At the HSE06 level, the complex formed by the vacancy and substitutional Se in diamond cubic Si in #227 (charge +1, spin 1/2, about Cs symmetry, nucleus: Si with 3 Si at 2.34 Å, with the most spin) (remark: the isotropic part lacks core polarization) shows a principal ²⁹Si hyperfine value (smallest in size) of -242 MHz, a principal ²⁹Si hyperfine value (middle in size) of -242 MHz and a principal ²⁹Si hyperfine value (largest in size) of -413 MHz.
At the HSE06 level, the complex formed by a N vacancy and an O-on-N substitution in β-Si3N4 (charge +1, spin 1/2, on the N site with 3 Si at a mean 1.73 Å and the N site with 3 Si at a mean 1.74 Å, about Cs symmetry, nucleus: Si with 3 N at 1.71 Å, 2.51 Å from the atom with the most spin) (remark: this charge is never the stable one; the isotropic part lacks core polarization) shows a principal ²⁹Si hyperfine value (smallest in size) of -240 MHz, a principal ²⁹Si hyperfine value (middle in size) of -242 MHz and a principal ²⁹Si hyperfine value (largest in size) of -322 MHz.
According to HSE06, the complex formed by an O self-interstitial and an O self-interstitial in low quartz (SiO2) (charge 0, spin 1, about C1 symmetry, nucleus: Si with 4 O at 1.60 to 1.62 Å, 2.82 Å from the atom with the most spin) (remark: the isotropic part lacks core polarization) has a principal ²⁹Si hyperfine value (smallest in size) of 0.02 MHz, a principal ²⁹Si hyperfine value (middle in size) of -0.07 MHz and a principal ²⁹Si hyperfine value (largest in size) of -1.51 MHz.
According to HSE06, the complex formed by a Si vacancy and a F-on-C substitution in 4H-SiC in #186 (4H polytype, charge +2, spin 3/2, on the hexagonal site of Si and the quasi-cubic site of C, about Cs symmetry, nucleus: Si with 4 C at 1.84 to 1.89 Å, 1.84 Å from the atom with the most spin) (remark: a state with opposed spins is lower; not HSE06's ground state; the isotropic part lacks core polarization) has a principal ²⁹Si hyperfine value (smallest in size) of 11.3 MHz, a principal ²⁹Si hyperfine value (middle in size) of 11.7 MHz and a principal ²⁹Si hyperfine value (largest in size) of 12.4 MHz.
According to HSE06, H in an interstitial position in zinc-blende Si0.5Ge0.5 in #216 (an ordered alloy, charge 0, spin 1/2, about C3v symmetry, nucleus: Si with 4 Ge at 2.40 to 2.41 Å, 6.11 Å from the atom with the most spin, mean of 3 alike) (remark: this charge is never the stable one; probably depends on the cell's size; sensitive to the k-mesh; the isotropic part lacks core polarization) has a principal ²⁹Si hyperfine value (smallest in size) of -1.26 MHz, a principal ²⁹Si hyperfine value (middle in size) of -1.68 MHz and a principal ²⁹Si hyperfine value (largest in size) of -6.08 MHz.
At the HSE06 level, the complex formed by H in an interstitial position and a B-on-Si substitution in sinoite (Si2N2O) (charge +1, spin 1/2, about C1 symmetry, nucleus: Si with 1 O at 1.61 Å and 3 N at 1.70 to 1.82 Å, 1.82 Å from the atom with the most spin) (remark: the isotropic part lacks core polarization) shows a principal ²⁹Si hyperfine value (smallest in size) of 25.3 MHz, a principal ²⁹Si hyperfine value (middle in size) of 25.5 MHz and a principal ²⁹Si hyperfine value (largest in size) of 26.6 MHz.
According to HSE06, the complex formed by an Al vacancy and a Si-on-Al substitution in alpha-Al2O3 in #167 (charge +1, spin 3/2, about C3 symmetry, nucleus: Si with 6 O at 1.77 to 1.87 Å, part of the defect, 3.8 Å from the atom with the most spin) (remark: the ground state is unsure; the isotropic part lacks core polarization) has a principal ²⁹Si hyperfine value (smallest in size) of 0.30 MHz, a principal ²⁹Si hyperfine value (middle in size) of 0.78 MHz and a principal ²⁹Si hyperfine value (largest in size) of 0.78 MHz.